compound  space group  case  functional  result  expt.
YPd6Zn5  Cmmm  -  DFT (r2SCAN)  lattice constant a 4.096 Å; lattice constant b 12.43 Å; lattice constant c 7.119 Å; density 9.660 g/cm³; mean distance to the nearest neighbour 2.647 Å; shortest distance between two atoms 2.611 Å  -
AgSe2NbO7  Cmcm  S substitutional on Se, substitution level 1/8  r²SCAN+D3(BJ)  lattice constant a 10.77 Å; lattice constant b 7.767 Å; lattice constant c 7.276 Å; mean distance from the doped site to its 3 nearest neighbours 1.553 Å; change in volume per atom -0.089 %  -
Ga3AlP3Sb  P3m1  Ni substitutional on Ga (site 2 of 6), substitution level 1/18  DFT (r2SCAN)  lattice constant a 3.924 Å; lattice constant c 26.40 Å; mean distance from the doped site to its 4 nearest neighbours 2.368 Å; change in volume per atom -1.378 %  -
YInSe2  R3m  -  hybrid DFT (HSE06)  lattice constant a 4.121 Å; lattice constant c 23.57 Å; density 5.196 g/cm³; mean distance to the nearest neighbour 2.967 Å; shortest distance between two atoms 2.862 Å  -
rock-salt TaC  Fm-3m  -  DFT (r2SCAN)  lattice constant a 4.469 Å; density 14.36 g/cm³; mean distance to the nearest neighbour 2.234 Å; mean distance from Ta to its 6 nearest neighbours 2.234 Å  a = 4.454 Å (NaCl type, powder, 300 K, X-ray diffraction), density = 14.7 g/cm³ (ceramic, bulk density)
RuCoRh  Pmm2  -  DFT-PBEsol  lattice constant a 2.627 Å; lattice constant b 3.675 Å; lattice constant c 7.754 Å; density 11.66 g/cm³; mean distance to the nearest neighbour 2.491 Å; mean distance from Rh to its 12 nearest neighbours 2.631 Å  -
Hg2SnGeAs4  Fmm2  -  DFT (r2SCAN)  lattice constant a 8.388 Å; lattice constant b 8.389 Å; lattice constant c 12.30 Å; density 6.849 g/cm³; mean distance to the nearest neighbour 2.540 Å; mean distance from Ge to its 4 nearest neighbours 2.478 Å  -
Ga3Bi  P63/mmc  -  DFT-PBEsol  lattice constant a 6.577 Å; lattice constant c 4.647 Å; density 7.979 g/cm³; mean distance to the nearest neighbour 2.952 Å; shortest distance between two atoms 2.901 Å  -